Compound & Symmetry & Case & Theory & Remark & Result \\
\hline
La$_{4}$GeP$_{2}$(010) surface & Cmcm, orthorhombic & 13.7-Å-thick slab & r2SCAN+SOC & doubtful: it includes the strain energy of another functional's geometry & surface formation energy 1.13 J m-2 \\
Mg14InBi & P-6m2 & - & DFT-r2SCAN & - & a 6.437 Å; unit-cell edge length c 10.24 Å \\
GaAl2BAs4 & R3m & neutral Al-on-As antisite (next to 1 Al and 3 B), 32-atom cell, from the pure elements & DFT-PBEsol & doubtful & formation energy E$_{f}$ 1.55 eV \\
BaCuBiSe$_{3}$ & P2$_{1}$/m, monoclinic & - & DFT-PBEsol & doubtful & direction-averaged hole mass m$_{h}$ (harmonic mean) 1.216 m_e \\